DFT results

CdSrCrBiSe6 [F-43m] / SevenNet-l3i5 (machine-learned potential) / lowest ω_opt(Γ) (< 0 if imaginary) -91.93 cm^-1